* a-InGaZnO (In:Ga:Zn = 10:1:1) with one O atom replaced by Cl, at an O position whose bonds measured 1.86 and 1.87 Å to Ga and 1.97 Å to Zn before the defect was introduced: DD-PBE0 (remark: a learned potential made the glass; not checked against measurements; one site in one model; includes a lasting rearrangement of the glass) reaction energy of filling the O vacancy (negative if favourable) (from ½Cl2, charge 0 when empty and +1 when filled, Fermi level at the conduction band minimum) -2.72 eV, reaction energy of filling the O vacancy (negative if favourable) (from ½Cl2, charge +2 when empty and +1 when filled, Fermi level at the conduction band minimum) -1.40 eV
* one Ti atom on free-standing monolayer graphene with a single C vacancy at 4% biaxial stretching: HSE06+rVV10 on r²SCAN+rVV10 geometries (remark: the same calculation in r2SCAN+rVV10 missed its lab check) binding energy (at its deepest site, against the free atom, positive if bound) 8.69 eV, energy relative to an adatom on the pristine sheet (at its deepest site) -6.83 eV